compound	case	functional	remark	d_min(O–Zn) [angstrom]	maximum O–Zn bond length [angstrom]	interatomic distance of the O-In bond (substrate to adsorbate) [angstrom]
hydroxylated w-ZnO(0001) with a bridging OH coverage of 5.6 nm⁻²	surface O atom (bonded to 2 Zn, and to In of the adsorbate; 0.2 Å above the adsorbate-free surface's top heavy atom) beside the adsorbed product of the step O-InEt2* + H2O → O-InEt(OH)* + C2H6 (earlier: InEt3 binds at O-H and loses Et as C2H6), coverage = 0.92/nm2	r2SCAN+rVV10	the slab has an unscreened polarization field; the product may have lower forms	1.97	2.10	2.01